MoAl₅ (R-3c), nearest-neighbor V(Al)–Nᵢ pair, Al vacancy at Wyckoff 18e
functional: DFT-PBEsol
remark: not checked against measurements; probably only metastable against splitting into two defects
formation energy relative to that of N's most stable site (extreme Al-rich limit, where a native defect costs no energy): 1.50 eV
formation energy relative to that of N's most stable site (extreme Mo-rich limit, where a native defect costs no energy): 0.98 eV
formation energy relative to that of N's most stable site (chemical potentials midway between their two extremes): 1.24 eV

Al₃Pt₂ (P-3m1), Nᵢ, with one Pt atom displaced off-site
functional: DFT-r2SCAN
remark: not checked against measurements; a lower pair with a displaced host atom isn't counted
formation energy relative to that of N's most stable site (extreme Pt-rich limit, where a native defect costs no energy): 0.00 eV
formation energy relative to that of N's most stable site (extreme Al-rich limit, where a native defect costs no energy): 2.00 eV
formation energy relative to that of N's most stable site (chemical potentials midway between their two extremes): 0.70 eV